Simulation summary

Formula; Symmetry; Case; Method; Remark; Result
CoIrRe6; P4/mmm; -; MACE-MPA-0 (machine-learned potential); -; energy of formation -0.02 eV per atom
CoV; Pm-3m; +0.5% uniaxial strain along [110]; DFT-PBEsol; -; "orbital moment of the most magnetic element 0.037 μB; energy relative to the unstrained cell 0.139 meV/atom; uniaxial stress, positive in tension 0.911 GPa"
Cl5Li2Tl; I4mm; -; DFT (r2SCAN); -; calculated band gap 2.42 eV
PdRh; I41/amd; +2% uniaxial strain along [001]; DFT (r2SCAN); -; "density of states within about 0.2 eV of the Fermi level 1.685 states/eV per atom; mean Fermi velocity 3.062 10⁵ m/s; energy relative to the unstrained cell 3.568 meV/atom; uniaxial stress, positive in tension 3.932 GPa"
GaGd4Hg2Pt; Pmmm; -1.5% uniaxial strain along [010]; SevenNet-l3i5 (machine-learned potential); without LO-TO splitting; top optical phonon 130 cm⁻¹
TiCu3; Pm-3m; -; EAM (force field); without LO-TO splitting; top optical phonon 294 cm⁻¹
InS2Sb; C2/m; -; DFT (r2SCAN); -; volume 26.8 Å³ per atom
Ba3SrW2O6F8; P1; -; DFT-PBEsol; doubtful; hole mass (harmonic mean over directions) 2.445 m_e
C8H8Br4; P21/c; at 1 GPa; HSE06+D3(BJ); -; calculated band gap 4.48 eV
disilver selenide; P-3m1; -; WC; doubtful; mean Fermi velocity 3.592 10⁵ m/s
HfSn2PtS8; P2/m; -; SCAN; doubtful: it includes the strain energy of another functional's geometry; energy of formation -0.77 eV per atom
C4H15B11Br6Pb; P-1; -; HSE06+D3; -; calculated band gap 4.89 eV